Computed values

1. TiN (titanium nitride) (space group No. 225), ordered alloy formed by replacing 1 out of every 8 Ti atoms with Al, neutral Ti7AlN8 cell of symmetry Fm-3m: r²SCAN mean lattice constant a (of the host's cell) 4.212 Å
2. Ru (ruthenium) (space group No. 194), ordered alloy formed by replacing 1 out of every 16 Ru atoms with Ag, modeled as electrically neutral Ru15Ag in a P-6m2 cell: GGA-PBEsol mean lattice constant a (of the host's cell) 2.700 Å, mean lattice constant c (of the host's cell) 4.275 Å